DFT results

According to r2SCAN, Al (aluminum) ((110) in-plane biaxial strain of -3.6%, no out-of-plane cell relaxation) (remark: doubtful: it includes the strain energy of another functional's geometry) has a strain energy E_s of 18.66 meV/atom.

According to rigid-ion Morse (force field), tetragonal barium titanium oxide [P4mm] (+1.6% isotropic strain within the (100) plane) (remark: doubtful) has a strain energy E_s of 4.054 meV/atom and an average in-plane stress (tensile positive) of 3.093 GPa.